First-principles data

formula; space group; functional; long-wavelength refractive index; electronic dielectric constant; optical constant n at 589 nm; optical anisotropy Δn in the long-wavelength limit; double refraction for 589 nm light; absorption threshold for vertical transitions at α = 1 μm⁻¹ [eV]
Ba₁₁P₁₀; Immm; r2SCAN+rVV10 shifted to the HSE06 gap; 3.01; 9.07; 3.74; 0.061; 0.093; 1.48